DFT results

Cd₃HgZnS₅ [R3m], (112̄0) facet, 6.1 Å thick | HSE06 | calculated smallest direct gap: 2.526 eV
CuC4N6 [P42/mnm] | HSE06 | net magnetic moment: 0.09 μB/atom
Nb₈Rh [I4/mmm], neutral carbon interstitial, cell size N_atoms = 27 | GGA-PBEsol | density of states within about 0.4 eV of the Fermi level: 0.801 states/eV per atom
V₂SnO₆ [P3̄1m], (112̄0) facet, 7.3 Å thick | r²SCAN | largest spin moment on one atom: 0.000 μB
full-Heusler Co₂MnGa, (110) facet, 6.0 Å thick | vdW-DF-cx | work function: 4.57 eV
RhCo2Ni2Al5 [P4/mmm] | r²SCAN | lattice constant a: 2.896 Å | lattice constant c: 14.22 Å | density: 6.585 g/cm³ | mean distance to the nearest neighbour: 2.478 Å | shortest distance between two atoms: 2.461 Å
Sr₂Bi₂O₂Te₃ [C2/m], (010) facet, 4.2 Å thick | HISS+SOC | calculated band gap: 2.13 eV
ScIrAu₂ [P4/mmm] | GGA-PBEsol | density of states within about 0.4 eV of the Fermi level: 0.188 states/eV per atom
La2NiTiO6 [P21/c], (010) surface, 11.1 Å film | WC | ionization energy: 4.85 eV
Mg2Cd3S3Te2 [R3m], (11-20) surface, 4.3 Å film | r²SCAN+D3(BJ) | electron affinity: 3.30 eV
Sc6In2N [Fm-3m], (111) surface, 10.3 Å film | r²SCAN | density of states within about 0.2 eV of the Fermi level: 1.110 states/eV per atom
MgFe₂ [P6₃/mmc], (101̄0) facet, 8.3 Å thick | GGA-PBEsol | work function: 3.98 eV